{"compound": "ZrPoO", "space_group": "P4/nmm", "method": "r2SCAN+rVV10", "n(Zr 4d) per atom summed over filled states": 2.1, "occupied Zr 4d band centre relative to the VBM [eV]": -4.26, "n(Po 6p) per atom summed over filled states": 4.4, "occupied Po 6p band centre relative to the VBM [eV]": -2.52, "n(O 2p) per atom summed over filled states": 4.9, "occupied O 2p band centre relative to the VBM [eV]": -6.15}
{"compound": "Ag6 Pd1 Zn10", "space_group": "P-31m", "method": "r²SCAN", "computed bandgap energy [eV]": 0.00}
{"compound": "Cl2 O2 V1 Zr1", "space_group": "Pmm2", "method": "r2SCAN+U+rVV10", "net magnetization [μ_B/atom]": 0.00}
{"compound": "Au2 Mg3 Zr1", "space_group": "Pmc2_1", "method": "r²SCAN", "average Bader volume per Mg atom [Å³]": 6.6, "average Bader volume per Zr atom [Å³]": 17.6, "average Bader volume per Au atom [Å³]": 39.0}
{"compound": "ScMn5Al7", "space_group": "Imm2", "method": "r²SCAN", "DOS at EF [per eV per atom]": 0.52}
{"compound": "Cs2 H2 Pd1", "space_group": "Pnnm", "method": "r2SCAN+rVV10", "computed direct band gap [eV]": 1.78}
{"compound": "B2 Ga1 Ni7", "space_group": "I4/mmm", "method": "r²SCAN", "n(Ni 3d) per atom summed over filled states": 8.8, "EF-referenced center of mass of the occupied Ni 3d partial DOS [eV]": -2.03, "n(Ga 4s) per atom summed over filled states": 1.3, "EF-referenced center of mass of the occupied Ga 4s partial DOS [eV]": -7.70, "n(Ga 4p) per atom summed over filled states": 2.5, "EF-referenced center of mass of the occupied Ga 4p partial DOS [eV]": -4.25}
{"compound": "Se4 Ti1 Tl4", "space_group": "P2_1/c", "method": "r2SCAN+rVV10", "titanium electric field gradient (Vzz) [×10²¹ V/m²]": 0.77, "Ti-site field-gradient asymmetry parameter": 0.51, "Ti NQCC (absolute value) [MHz]": 4.61, "highest nuclear quadrupole resonance frequency of titanium [MHz]": 0.962}
{"compound": "C16H10F4O2S2", "space_group": "C2/c", "method": "r2SCAN+rVV10 shifted to the HSE06 gap", "photon energy hν at the 1 per micron onset of direct absorption [eV]": 3.55, "computed absorption threshold measured from the band-gap energy [eV]": 0.02, "photon energy hν at the 10 per micron onset of direct absorption [eV]": 3.72, "α_dir(589 nm) [per μm]": 0.00, "η_max of an ideal 0.5 μm thick solar cell (direct transitions only) [%]": 1.1}
{"compound": "Ba1 Ir2 Ni1", "space_group": "R-3m", "method": "r²SCAN", "n(Ba 5p) per atom summed over filled states": 6.0, "EF-referenced center of mass of the occupied Ba 5p partial DOS [eV]": -13.45, "n(Ni 3d) per atom summed over filled states": 8.8, "EF-referenced center of mass of the occupied Ni 3d partial DOS [eV]": -1.77, "n(Ir 5d) per atom summed over filled states": 8.1, "EF-referenced center of mass of the occupied Ir 5d partial DOS [eV]": -2.96}
{"compound": "Na2GeOS2", "space_group": "Cmc21", "method": "r²SCAN", "ΔE_hull [meV/atom]": 0.0, "cohesive energy Ec [eV atom⁻¹]": 3.80, "volumetric mass density [g cm⁻³]": 2.64}
{"compound": "Cu1 F1 Ge1 La1", "space_group": "P4/nmm", "method": "r²SCAN", "L* value": 74, "a* coordinate in CIELAB color space": -10, "color parameter b*": 4, "CIELAB chroma": 11}
{"compound": "In1 Sc1 Zr2", "space_group": "Cmcm", "method": "r²SCAN", "scandium 3d density of states at the Fermi energy per eV per scandium atom": 0.71, "zirconium 4d density of states at the Fermi energy per eV per zirconium atom": 0.96, "indium 5s density of states at the Fermi energy per eV per indium atom": 0.009, "indium 5p density of states at the Fermi energy per eV per indium atom": 0.19}
{"compound": "Rb3AgBe2F8", "space_group": "P-3m1", "method": "HSE", "computed bandgap energy [eV]": 5.89}
{"compound": "C3H7N11O2", "space_group": "Cc", "method": "r2SCAN+rVV10", "ΔE_hull [meV/atom]": 422, "cohesive energy Ec [eV atom⁻¹]": 4.23, "volumetric mass density [g cm⁻³]": 1.82}
{"compound": "C13H13NO2", "space_group": "Cc", "method": "r2SCAN+rVV10", "electron density-of-states effective mass [m₀]": 15, "effective density of states in the conduction band at room temperature [cm^-3]": 1.4e+21, "E_CB2 − E_CB1 [eV]": 0.00, "effective hole mass [m₀]": 15, "m*_DOS,h [m₀]": 13, "valence band effective density of states Nv at room temperature [cm^-3]": 1.2e+21}
{"compound": "Y2HfPd9", "space_group": "P4/mmm", "method": "r²SCAN", "absorption cross section per unit volume of a small sphere in water from 400 to 700 nm [μm²/μm³]": 7.5, "absorption cross section per unit volume of a small sphere in water from 700 to 1350 nm [μm²/μm³]": 3.6}
{"compound": "Fe1 H2 Li1 O10 P2 V1", "space_group": "P1", "method": "r2SCAN+U", "computed bandgap energy [eV]": 1.46}
{"compound": "B4 Ba2 Ir5", "space_group": "Fmmm", "method": "r²SCAN", "bulk modulus B [GPa]": 180}
{"compound": "Zr8MoSn2", "space_group": "Immm", "method": "r²SCAN", "Zr–Mo nearest-neighbor distance [Å]": 2.63, "distance between nearest zirconium atoms [Å]": 3.04, "Zr–Sn nearest-neighbor distance [Å]": 3.08}
{"compound": "Cu1 Sn4", "space_group": "I4/mmm", "method": "r²SCAN", "bulk modulus B [GPa]": 61}
{"compound": "C2H3KN10O3", "space_group": "P21/c", "method": "r2SCAN+rVV10", "potassium electric field gradient (Vzz) [×10²¹ V/m²]": -1.95, "K-site field-gradient asymmetry parameter": 0.89, "K NQCC (absolute value) [MHz]": 2.85, "highest nuclear quadrupole resonance frequency of potassium [MHz]": 1.60}
{"compound": "Ba1 Ca3 Rh1", "space_group": "P6_3/mmc", "method": "r²SCAN", "bulk modulus B [GPa]": 15}
{"compound": "CaAg6Ga4", "space_group": "P-6m2", "method": "r²SCAN", "R(450 nm) [%]": 61, "R(550 nm) [%]": 73, "R(633 nm) [%]": 76, "R(650 nm) [%]": 76}
{"compound": "S2 Se1 Tl2 Zr1", "space_group": "P2_1/m", "method": "r2SCAN+rVV10", "mean Bader charge on thallium atoms [e]": 0.58, "mean Bader charge on zirconium atoms [e]": 2.15, "mean Bader charge on selenium atoms [e]": -0.96, "mean Bader charge on sulfur atoms [e]": -1.17}
{"compound": "Co2 Hf1 Zr3", "space_group": "Fmm2", "method": "r²SCAN", "hafnium 5d density of states at the Fermi energy per eV per hafnium atom": 0.71, "zirconium 4d density of states at the Fermi energy per eV per zirconium atom": 0.76, "cobalt 3d density of states at the Fermi energy per eV per cobalt atom": 0.51}
{"compound": "In6 S7", "space_group": "P2_1/m", "method": "r²SCAN", "bulk modulus B [GPa]": 44}
{"compound": "Ir2 Nb1 Ti1", "space_group": "P4/mmm", "method": "r²SCAN", "remark": "metallic, and in good metals electrons carry most of the heat", "Pugh's ductility index (B/G)": 2.31, "speed of longitudinal sound waves [km s⁻¹]": 5.38, "transverse wave speed cT [km s⁻¹]": 2.82, "Debye-averaged speed of sound [km s⁻¹]": 3.15, "Debye temperature [K]": 377, "lower limit of lattice thermal conductivity [W/m·K]": 0.99}
{"compound": "Mo4 V5 Zn1", "space_group": "P4/mmm", "method": "r²SCAN", "net magnetization [μ_B/atom]": 0.00}
{"compound": "Pt2 S3", "space_group": "R-3m", "method": "r2SCAN+rVV10", "second-order elastic constant C11 [GPa]": 202, "second-order elastic constant C12 [GPa]": 68.6, "second-order elastic constant C13 [GPa]": 32.2, "second-order elastic constant C33 [GPa]": 39.9, "second-order elastic constant C44 [GPa]": 31.1, "second-order elastic constant C14 [GPa]": 16.0}
{"compound": "BaHgF4", "space_group": "C2/c", "method": "r²SCAN", "mean Bader charge on barium atoms [e]": 1.73, "mean Bader charge on mercury atoms [e]": 1.32, "mean Bader charge on fluorine atoms [e]": -0.76}
{"compound": "Cs4KNaSb2", "space_group": "P-6m2", "method": "r2SCAN+rVV10", "n(Cs 5p) per atom summed over filled states": 6.0, "occupied Cs 5p band centre relative to the VBM [eV]": -9.78, "n(K 3p) per atom summed over filled states": 6.0, "occupied K 3p band centre relative to the VBM [eV]": -14.71, "n(Sb 5s) per atom summed over filled states": 1.8, "occupied Sb 5s band centre relative to the VBM [eV]": -7.25}